| compound | space group | functional | remark | E_f [eV atom⁻¹] |
|---|---|---|---|---|
| monoclinic Pb2CdSnTe4 | P2/m | DFT-LDA | doubtful: it includes the strain energy of another functional's geometry | -0.3 |
| trigonal MgIr2Sn2 | P-3m1 | SevenNet-l3i5 (machine-learned potential) | - | -0.4 |